DFT results

- ordered Hf0.5Zr0.5S1.5Te0.5 [P3m1, No. 156]: r2SCAN+rVV10 DOS near EF (about ±0.2 eV) 0.235 states/eV per atom
- La2PdGa intermetallic [P4/mmm, No. 123]: rSCAN DOS near EF (about ±0.2 eV) 0.577 states/eV per atom, Fermi velocity averaged over the Fermi surface 4.056 10⁵ m/s
- WZrS2Se2 [P3m1], +1.6% biaxial strain in the (0001) plane: HSE12s DOS near EF (about ±0.2 eV) 0.227 states/eV per atom
- Ir3Au intermetallic [R-3m, No. 166]: WC DOS near EF (about ±0.2 eV) 0.905 states/eV per atom, Fermi velocity averaged over the Fermi surface 5.314 10⁵ m/s
- RhCu3 intermetallic [P-6m2, No. 187]: HSE06 DOS near EF (about ±0.2 eV) 0.481 states/eV per atom, Fermi velocity averaged over the Fermi surface 6.306 10⁵ m/s
- Au2Cu intermetallic [P4/nmm, No. 129]: HSEsol DOS near EF (about ±0.2 eV) 0.236 states/eV per atom
- ordered V2In0.5Al0.5C [P-6m2, No. 187]: HSE06 DOS near EF (about ±0.2 eV) 0.438 states/eV per atom
- YAu2Al [Fm-3m]: mBEEF DOS near EF (about ±0.2 eV) 0.401 states/eV per atom, Fermi velocity averaged over the Fermi surface 8.417 10⁵ m/s
- CaRuGa2 intermetallic [P4/mmm, No. 123]: SOGGA11 DOS near EF (about ±0.2 eV) 0.347 states/eV per atom, Fermi velocity averaged over the Fermi surface 4.961 10⁵ m/s, Voigt–Reuss–Hill shear modulus 46.32 GPa, VRH-averaged elastic modulus E 115.6 GPa, elastic tensor component C11 140.5 GPa, elastic tensor component C12 47.40 GPa
- Sr2ZnAl intermetallic [R3m, No. 160]: vdW-DF2 DOS near EF (about ±0.2 eV) 1.068 states/eV per atom, Fermi velocity averaged over the Fermi surface 3.057 10⁵ m/s
- Zr2CuAl intermetallic [I4/mmm, No. 139]: SCAN DOS near EF (about ±0.2 eV) 0.650 states/eV per atom, Fermi velocity averaged over the Fermi surface 3.680 10⁵ m/s
- ordered Mg0.5Zn0.5Ga3 [P4/mmm, No. 123]: vdW-DF3-opt1 DOS near EF (about ±0.2 eV) 0.360 states/eV per atom